DFT results

orthorhombic PdAuSn$_{8}$ (C222)
functional: PET-OMat-S (machine-learned potential)
energy of formation: -0.17 eV/atom

hexagonal HfSi (P6$_{3}$/mmc)
functional: PBEsol
energy of formation: -0.46 eV/atom
expt.: HfSi (Pnma): formation enthalpy = -142 kJ/mol, or -0.737 eV/atom (298 K)

rhombohedral InGaSbAs (R3m)
functional: MACE-MPA-0 (machine-learned potential)
energy of formation: -0.14 eV/atom

Ga4AlAs5 (I-4)
functional: PBEsol
energy of formation: -0.33 eV/atom

cubic Ca$_{3}$MgF$_{8}$ (Pm-3m)
functional: PW91
energy of formation: -3.83 eV/atom

rhombohedral ZnIn2S4 (R3m), sheet, 1 layer
functional: LDA
energy of formation: -0.61 eV/atom

L12 AuCu$_{3}$
functional: LDA
energy of formation: -0.02 eV/atom
expt.: formation enthalpy = -26.8 kJ/mol, or -0.0694 eV/atom (L12)

tetragonal Sr$_{4}$As$_{2}$O (I4/mmm)
functional: PBE
energy of formation: -1.61 eV/atom

Cu2Sb-type MnAlGe
functional: optB86b-vdW
remark: doubtful: it includes the strain energy of another functional's geometry
energy of formation: -0.21 eV/atom

orthorhombic Ti$_{2}$HfSnS$_{8}$ (C222)
functional: PET-OMAD-S (machine-learned potential)
energy of formation: -1.00 eV/atom

tetragonal CdGeBi$_{2}$ (P-4m2)
functional: SCAN
remark: doubtful: it includes the strain energy of another functional's geometry
energy of formation: 0.20 eV/atom

orthorhombic GeS$_{2}$ (Fdd2)
functional: LDA
remark: doubtful: it includes the strain energy of another functional's geometry
energy of formation: -0.40 eV/atom
expt.: GeS2 (phase not stated): formation enthalpy = -125.4 kJ/mol (298 K)